First-principles data

Ta(CH₃O)₄(NH) adsorbate on an ε-TaN(101̄1) slab with N termination by rev-vdW-DF2 => length of the Ta–N bond in the adsorbed state 2.24 Å